According to r²SCAN+rVV10, the reaction N-H* + Ru(PhEt)(Et-chd) → N-Ru(Et-chd)(PhEt·H)* (Ru(PhEt)(Et-chd) = (1-ethyl-1,4-cyclohexadiene)(ethylbenzene)ruthenium) at a full inhibitor layer of acetic acid (bound by AcOH + NH2* → C2H3O2* + NH3; 4.3 per nm²), less one molecule per cell, on a-Si₃N₄ surface bearing 4.3 NH₂ groups and 4.3 NH groups per nm² (1.16 nm² surface unit cell) (remark: a spectator ligand has slipped on or left its metal; an unconfirmed saddle; one patch of a glass that a learned potential made; the slab has a lower form) has a partial charge of the reacting N atom at the transition state from Bader analysis of -1.96 e, a partial charge of the reacting H atom at the transition state from Bader analysis of 0.13 e, a partial charge of the reacting Ru atom at the transition state from Bader analysis of 0.68 e and a partial charge of the reacting C atom at the transition state from Bader analysis of -0.08 e.
According to r²SCAN+rVV10, the reaction C5H13O2Si* + H2 → C5H14O2Si + H* at a full inhibitor layer of trimethoxy(propyl)silane (bound by Si(nPr)(OMe)3 → SiC5H13O2* + CH3O*; 1.7 per nm²) on TiN (100), bare (1.78 nm² surface unit cell) has a partial charge of the reacting N atom at the transition state from Bader analysis of -1.60 e and a partial charge of the reacting Si atom at the transition state from Bader analysis of 3.10 e.
At the r²SCAN+rVV10 level, the reaction Ru(EtCp)(NC4H4) → Ru(EtCp)* + NC4H4* (Ru(EtCp)(NC4H4) = (ethylcyclopentadienyl)(pyrrolyl)ruthenium) at a full inhibitor layer of aniline (bound by aniline → C6H6N* + ½ H2; 1.9 per nm²), less one molecule per cell, on Ru (0001), bare (1.57 nm² surface unit cell) shows a partial charge of the reacting N atom at the transition state from Bader analysis of -1.10 e.
At the r²SCAN+rVV10 level, the reaction C2H5* + H* → C2H6(g) (recombinative desorption) at two bonded surface atoms (Ga-C2H5 and N-H) on otherwise uncovered (112̄0) surface of GaN (surface cell area 1.14 nm²) shows a QTAIM (Bader) charge of the reacting N atom at the transition state of -1.59 e, a QTAIM (Bader) charge of the reacting Ga atom at the transition state of 1.62 e, a QTAIM (Bader) charge of the reacting H atom at the transition state of 0.35 e and a QTAIM (Bader) charge of the reacting C atom at the transition state of -0.41 e.
At the r²SCAN+rVV10 level, the reaction N-H* + Mo(C6H6)2 → N-Mo(C6H6)(C6H6·H)* on AlN(0001) with θ(NH₂) = 0.75 and θ(NH₃) = 0.25 per top-layer Al atom (1.00 nm² surface unit cell) (remark: the polar slab has an unscreened field) shows a partial charge of the reacting N atom at the transition state from Bader analysis of -1.63 e, a partial charge of the reacting H atom at the transition state from Bader analysis of 0.17 e, a partial charge of the reacting Mo atom at the transition state from Bader analysis of 1.27 e and a partial charge of the reacting C atom at the transition state from Bader analysis of -0.20 e.
At the r²SCAN+rVV10 level, the reaction aniline → NHPh* + H* (by N-H scission, on the surface's metal atoms) on bare tetragonal W2N(001), of the β-Mo2N type (1.46 nm² surface unit cell) (remark: the slab has a lower form) shows a partial charge of the reacting N atom at the transition state from Bader analysis of -1.19 e and a partial charge of the reacting H atom at the transition state from Bader analysis of 0.04 e.
At the r²SCAN+rVV10 level, the reaction Mo(NMe2)4 → Mo(NMe2)3* + NMe2* (Mo(NMe2)4 = tetrakis(dimethylamido)molybdenum) at a full inhibitor layer of (dimethylamino)trimethylsilane (bound by SiMe3(NMe2) → SiC5H14N* + ½ H2; 2.0 per nm²), less one molecule per cell, on Mo (110), bare (1.54 nm² surface unit cell) shows a partial charge of the reacting N atom at the transition state from Bader analysis of -1.14 e.
According to r²SCAN+rVV10, the reaction N-H* + SiH4 → N-SiH3* + H2 on NH₂/OH/NH-terminated amorphous Si₂N₂O (1.7, 3.4 and 3.4 groups/nm², respectively) (1.18 nm² surface unit cell) (remark: one patch of a glass that a learned potential made; the slab has a lower form) has a partial charge of the reacting N atom at the transition state from Bader analysis of -1.76 e and a partial charge of the reacting Si atom at the transition state from Bader analysis of 2.82 e.
At the r²SCAN+rVV10 level, the reaction C6H6N* + H2 → aniline + H* at a full inhibitor layer of aniline (bound by aniline + OH* → C6H6N* + H2O; 3.6 per nm²) on wurtzite CoO(0001) with 5.7 bridging OH per nm² (a model of native cobalt oxide) (1.40 nm² surface unit cell) (remark: the reference surface relaxed to a lower form; the surface rearranged as it relaxed) shows a partial charge of the reacting N atom at the transition state from Bader analysis of -1.23 e.
According to r²SCAN+rVV10, the reaction NMe2* + H* → HNMe2 (ligand's removal by adsorbed hydrogen; following HNMe2 → NMe2* + H*) on bare Ir(111) facet (surface cell area 1.02 nm²) has a QTAIM (Bader) charge of the reacting N atom at the transition state of -0.99 e and a QTAIM (Bader) charge of the reacting H atom at the transition state of 0.09 e.
At the r²SCAN+rVV10 level, the reaction C6H6N* + H2O → aniline + OH* at a full inhibitor layer of aniline (bound by aniline → C6H6N* + ½ H2; 2.0 per nm²) on Co (0001), bare (1.47 nm² surface unit cell) (remark: an unconfirmed saddle; the reference surface isn't in its lowest form; the saddle covers only part of the step; the top comes before the co-reactant splits) shows a partial charge of the reacting N atom at the transition state from Bader analysis of -1.16 e, a partial charge of the reacting O atom at the transition state from Bader analysis of -1.21 e and a partial charge of the reacting H atom at the transition state from Bader analysis of 0.61 e.